First-principles data

## GdB3O6 [C2/c]
r²SCAN results
on-site magnetic moment m_Gd: 6.88 μ_B

## TlS2O6F2 [P-3]
r2SCAN+rVV10 results
E_above_hull: 52 meV/atom
cohesive energy: 3.94 eV per atom
density: 3.92 g/cm^3
ΔEf with SOC: -1.432 eV per atom

## C5H5CuIN3O2 [P21/c]
r2SCAN+rVV10 results
effective mass of holes in the a direction: 0.39 m_e
hole mass along the b-axis: 2.1 m_e

## LiRuTeO6 [P42nm]
r²SCAN results
average ruthenium spin moment with its induced spin polarisation included: 3 μ_B

## Y2GaAlGe [Pmmn]
r²SCAN results
perceptual lightness L*: 75
CIELAB red-green coordinate a*: 0.00
yellowness (b*): 8
C*ab: 8

## Gd5CoSb2 [Pnma]
r2SCAN+rVV10 results
computed VBM–CBM gap: 0.0 eV

## RaSr2As2 [P-3m1]
r2SCAN+rVV10 results
formation energy: -1.3 eV per atom

## Ni3Au4 [I4/mmm]
r²SCAN results
DOS at EF with SOC: 0.69 per eV per atom

## Ag4Cl3F2 [C2/c]
r²SCAN results
formation energy: -0.8 eV per atom

## AcZnPuO6 [P312]
r2SCAN+U results
formation energy: -2.6 eV per atom

## C26H34N4O10 [P-1]
r2SCAN+rVV10 results
average Bader volume per C atom: 10.2 Å3
average Bader volume per H atom: 4.0 Å3
average Bader volume per O atom: 18.1 Å3
average Bader volume per N atom: 13.6 Å3

## Ca2Mg2Zn [R-3m]
r²SCAN results
perceptual lightness L*: 86
CIELAB red-green coordinate a*: 3
yellowness (b*): -1
C*ab: 3

## ZrTi2Co [Pnma]
r²SCAN results
absorptive part of the interband relative permittivity at 3 eV: 20
absorptive part of the interband relative permittivity at 5 eV: 8.3

## Ti3V3Pt2 [Pmm2]
r²SCAN results
average Bader volume per Ti atom: 10.6 Å3
average Bader volume per V atom: 12.2 Å3
average Bader volume per Pt atom: 24.8 Å3

## Hg2Tl2Te [R-3m]
r2SCAN+rVV10 results
volume per atom: 31 Å3/atom

## Cu2U3S7 [P63]
r²SCAN results
saturation magnetic polarisation Js: 0.29 T